DFT results

DFT-PBEsol predicts that trigonal Al3InN4 (space group P3m1) (at 5 GPa) has a static dielectric constant κ of 9.5.
DFT-r2SCAN predicts that GaAl4PAs4 (space group R3m) (+2% biaxial strain in the (0001) plane) has a static dielectric constant κ of 11.0.
Experimentally, CdF2 (Fm-3m) has a static permittivity of 8.33 (300 K, at 0.1-10 MHz). DFT-PBEsol gives CdF2 (space group P3121) (remark: doubtful) a static dielectric constant κ of 25.0.
In the lab, NaBr (Fm-3m) shows a static permittivity of 6.44 (298 K, at 1.6 kHz). PBE+D3(BJ) gives rock-salt sodium bromide a static dielectric constant κ of 6.1.